Formula, Space group, Functional, Result
Co3Ga2, P4/mmm, r2SCAN, lowest formation energy of an AB + BA antisite defect pair 0.07 eV
BaCaSn2, Pmmn, r2SCAN, bulk modulus K 33 GPa
HfTi3N, "C2/m, monoclinic", r2SCAN, mass density 7.19 g/cm³; ΔE vs. competing phases 65 meV/atom; E_coh per atom 5.87 eV atom⁻¹; DOS(EF) 0.45 per eV per atom
Ti3N2, R-3c, r2SCAN, shear modulus of elasticity 143 GPa; E 358 GPa